DFT results

Task: estimate the LAK on r2SCAN geometries result for interstitial H (charge 0; as H on metal; nearest metals Zn at 1.8 Å, Zn at 2.4 Å, Ga at 2.4 Å, In at 2.5 Å and In at 2.9 Å) in non-crystalline InGaZnO₄ (remark: not checked against measurements; a learned potential made the glass; this form is never the stable one in HSE06).
Answer: square root of the second central moment of the full EPR spectrum due to In, Ga and H hyperfine interactions 19.3 mT, root-mean-square width of the entire electron spin resonance spectrum arising from indium, gallium and hydrogen hyperfine interactions (neglecting the nucleus that broadens it most) 10.4 mT and participation ratio (PR) of the spin density as a fraction of a roughly 170-atom cell 0.041